## Ca2CoZnC in P4/mmm
r2SCAN meta-GGA results
volume: 18.8 Å³/atom

## La5Sb2As2 in Cmce, No. 64
r2SCAN+rVV10 results
volume: 30.7 Å³/atom

## CsCe2S4 in Pnma
r2SCAN+rVV10 results
volume: 28.9 Å³/atom

## PbPd2Pa2S6 in P-1, No. 2
r2SCAN meta-GGA results
volume: 24.1 Å³/atom

## CsCeReN4 in P21/m
r2SCAN meta-GGA results
volume: 20.9 Å³/atom

## LaYB12 in P4/mmm
r2SCAN meta-GGA results
volume: 10.0 Å³/atom

## K3YAc2Se6 in C2/m, No. 12
r2SCAN+rVV10 results
volume: 32.2 Å³/atom

## Ba3Ag4Au4 in Immm, No. 71
r2SCAN meta-GGA results
volume: 26.9 Å³/atom